Q: What does r²SCAN + Boltzmann transport with a constant relaxation time give for Pd3In [Pm-3m, cubic] (r2SCAN structure) (remark: this method missed its lab check on Hall coefficients for a constant mean free path; the mean Hall coefficient's sign depends on the scattering that is assumed)?
A: The ordinary weak-field Hall coefficient at 295 K (negative if electron-like) is -1.03 ×10⁻¹⁰ m³/C.

Task: estimate the HSE06 + Boltzmann transport with a constant relaxation time result for Ru9Zn7Sb8 [Fm-3m, cubic] (r2SCAN structure) (remark: the same calculation in r2SCAN missed its lab check on Hall coefficients for a constant mean free path; the mean Hall coefficient's sign depends on the scattering that is assumed).
Answer: ordinary weak-field Hall coefficient at 295 K (negative if electron-like) -4.45 ×10⁻¹⁰ m³/C

Task: estimate the HSE06 + Boltzmann transport with a constant mean free path result for Zr5AlSb3 [P63/mcm, hexagonal] (r2SCAN structure) (remark: the same calculation in r2SCAN missed its lab check).
Answer: ordinary weak-field Hall coefficient at 295 K (negative if electron-like) (field along a) 6.22 ×10⁻¹⁰ m³/C, ordinary weak-field Hall coefficient at 295 K (negative if electron-like) (field along c) -10.8 ×10⁻¹⁰ m³/C and ordinary weak-field Hall coefficient at 295 K (negative if electron-like) (averaged over directions) 0.549 ×10⁻¹⁰ m³/C

Task: estimate the LAK + Boltzmann transport with a constant mean free path result for L21 ScPd2In (r2SCAN structure) (remark: the same calculation in r2SCAN missed its lab check; the lattice has imaginary phonons at 295 K in one or more functionals).
Answer: ordinary weak-field Hall coefficient at 295 K (negative if electron-like) 0.990 ×10⁻¹⁰ m³/C

Task: estimate the PBEsol + Boltzmann transport with a constant relaxation time result for CaGa4 [I4/mmm, tetragonal] (r2SCAN structure) (remark: the same calculation in r2SCAN missed its lab check on Hall coefficients for a constant mean free path; so anisotropic that a polycrystal's value can lie far from the mean).
Answer: ordinary weak-field Hall coefficient at 295 K (negative if electron-like) (field along a) -0.188 ×10⁻¹⁰ m³/C, ordinary weak-field Hall coefficient at 295 K (negative if electron-like) (field along c) 4.75 ×10⁻¹⁰ m³/C and ordinary weak-field Hall coefficient at 295 K (negative if electron-like) (averaged over directions) 1.46 ×10⁻¹⁰ m³/C

Task: estimate the PBEsol + Boltzmann transport with a constant mean free path result for La2AuP2O [C2/m, monoclinic] (r2SCAN structure, axes b < c < a) (remark: the same calculation in r2SCAN missed its lab check; its Fermi surface is small, so slight doping could change this greatly; it has a gap, or nearly one, in some functional, so may be no metal; a component's sign depends on the scattering that is assumed; so anisotropic that a polycrystal's value can lie far from the mean).
Answer: ordinary weak-field Hall coefficient at 295 K (negative if electron-like) (averaged over directions) -106 ×10⁻¹⁰ m³/C

Q: What does r²SCAN + Boltzmann transport with a constant relaxation time give for Y5Al3C4 [P4/mbm, tetragonal] (r2SCAN structure) (remark: this method missed its lab check on Hall coefficients for a constant mean free path)?
A: The ordinary weak-field Hall coefficient at 295 K (negative if electron-like) (field along a) is -6.75 ×10⁻¹⁰ m³/C, the ordinary weak-field Hall coefficient at 295 K (negative if electron-like) (field along c) is -17.0 ×10⁻¹⁰ m³/C and the ordinary weak-field Hall coefficient at 295 K (negative if electron-like) (averaged over directions) is -10.2 ×10⁻¹⁰ m³/C.

Task: estimate the r²SCAN with spin–orbit coupling + Boltzmann transport with a constant mean free path result for AuCu3-type LuPd3 (r2SCAN structure) (remark: the same calculation in r2SCAN missed its lab check).
Answer: ordinary weak-field Hall coefficient at 295 K (negative if electron-like) 2.83 ×10⁻¹⁰ m³/C

Task: estimate the r²SCAN + Boltzmann transport with a constant mean free path result for C49 TiSi2 [Cmcm] (r2SCAN structure, axes a < c < b) (remark: this method missed its lab check; a component's sign depends on the scattering that is assumed; the bands' parts of the mean Hall coefficient nearly cancel, so unequal scattering could change even its sign; so anisotropic that a polycrystal's value can lie far from the mean).
Answer: ordinary weak-field Hall coefficient at 295 K (negative if electron-like) (field along a) -8.47 ×10⁻¹⁰ m³/C, ordinary weak-field Hall coefficient at 295 K (negative if electron-like) (field along b) 0.409 ×10⁻¹⁰ m³/C, ordinary weak-field Hall coefficient at 295 K (negative if electron-like) (field along c) -1.77 ×10⁻¹⁰ m³/C and ordinary weak-field Hall coefficient at 295 K (negative if electron-like) (averaged over directions) -3.28 ×10⁻¹⁰ m³/C

Task: estimate the LAK + Boltzmann transport with a constant relaxation time result for Zr2InC MAX phase (r2SCAN structure) (remark: the same calculation in r2SCAN missed its lab check on Hall coefficients for a constant mean free path; the mean Hall coefficient's sign depends on the scattering that is assumed; so anisotropic that a polycrystal's value can lie far from the mean).
Answer: ordinary weak-field Hall coefficient at 295 K (negative if electron-like) (field along a) -5.50 ×10⁻¹⁰ m³/C, ordinary weak-field Hall coefficient at 295 K (negative if electron-like) (field along c) 2.16 ×10⁻¹⁰ m³/C and ordinary weak-field Hall coefficient at 295 K (negative if electron-like) (averaged over directions) -2.95 ×10⁻¹⁰ m³/C

Task: estimate the LAK + Boltzmann transport with a constant relaxation time result for Zr5AlSn3 [P63/mcm, hexagonal] (r2SCAN structure) (remark: the same calculation in r2SCAN missed its lab check on Hall coefficients for a constant mean free path; so anisotropic that a polycrystal's value can lie far from the mean).
Answer: ordinary weak-field Hall coefficient at 295 K (negative if electron-like) (field along a) -0.598 ×10⁻¹⁰ m³/C, ordinary weak-field Hall coefficient at 295 K (negative if electron-like) (field along c) 6.09 ×10⁻¹⁰ m³/C and ordinary weak-field Hall coefficient at 295 K (negative if electron-like) (averaged over directions) 1.63 ×10⁻¹⁰ m³/C

Task: estimate the r²SCAN + Boltzmann transport with electron-phonon scattering result for β-molybdenum monoboride (axes c < a < b) (remark: this method missed its lab check on Hall coefficients for a constant mean free path).
Answer: ordinary weak-field Hall coefficient at 295 K (negative if electron-like) (field along a) -0.679 ×10⁻¹⁰ m³/C, ordinary weak-field Hall coefficient at 295 K (negative if electron-like) (field along b) -0.755 ×10⁻¹⁰ m³/C, ordinary weak-field Hall coefficient at 295 K (negative if electron-like) (field along c) -1.86 ×10⁻¹⁰ m³/C, ordinary weak-field Hall coefficient at 295 K (negative if electron-like) (averaged over directions) -1.10 ×10⁻¹⁰ m³/C and phonon-limited Hall mobility at 295 K (from the means over directions) 8.8 cm²/(V s)